Computed values

| Compound | System | Method | Remark | Enthalpy of the singlet transition state relative to the separated reactants at 298 K [kJ mol⁻¹] |
|---|---|---|---|---|
| gas-phase reaction of Ru(CH$_2$CHCH$_2$)$_2$(cod) and Si$_2$H$_6$ yielding RuH(CH$_2$CHCH$_2$)(cod) and CH$_2$CHCH$_2$SiH$_2$SiH$_3$ | cod: 1,5-cyclooctadiene | r2SCAN-D4//ωB97X-D3(BJ) | not checked against measurements | 114.3 |